MgAu7Al2 (I4/mmm) | HSEsol | D(E) averaged from about 0.2 eV below to about 0.2 eV above EF 0.251 states/eV per atom
Ruddlesden-Popper Ba2ZrO4 | r²SCAN | computed lowest direct bandgap 3.767 eV
Mg3Y2Au4 (P-3m1), (10-10) facet, thickness t = 8.2 Å | r2SCAN+D3(BJ) (remark: doubtful: the cells may differ in a second way, such as a distortion that only some of them made, so their differences needn't come from the stated change) | E_surf 1.33 J m-2
Ca2NiWO6 (P21/c) | GGA-PBEsol | enthalpy of formation -2.39 eV atom⁻¹
La2Ir2Ga3 (C2/m) | r2SCAN+SOC | D(E) averaged from about 0.4 eV below to about 0.4 eV above EF 0.528 states/eV per atom
CdCN2 (R-3m), (11-20) surface, 12.3 Å film | r2SCAN+D3(BJ) | VBM depth below vacuum 5.06 eV
MnP-type NiGe, (001) facet, thickness t = 11.5 Å | GGA-PBEsol | E_surf 1.70 J m-2
MgLaPd2Al (P4/nmm), (100) facet, thickness t = 6.4 Å | SevenNet-0 (machine-learned potential) | E_surf 0.84 J m-2
InMnGaF6 (P312), (11-20) facet, thickness t = 5.4 Å | PBEsol+DMFT | maximum dynamically screened moment of a d shell in the paramagnetic state 4.922 μ_B | max. instantaneous d moment 4.930 μ_B
PtAu3 (C2/m), neutral H interstitial, 32-atom cell | r²SCAN | maximum host-atom displacement 0.120 Å
TiTaV2O6 (R3), Ta_{V} (q = 0) defect (site 1 of 2), cell size N_atoms = 40 | HSE (remark: doubtful) | net magnetic moment of the simulation cell (spin only) 14 μ_B | maximum site-projected spin moment 2.444 μ_B
L12 Ni3Sn | optB86b-vdW | D(E) averaged from about 0.4 eV below to about 0.4 eV above EF 0.857 states/eV per atom